Simulation summary

C4 Si3 Ti1 (space group Amm2) (uniaxially strained by +0.75% along [010]) was studied in PBEsol on HSE06 bands + SOC (remark: doubtful), where its average electron mobility perpendicular to the stress at 300 K equals 715.9 cm²/Vs.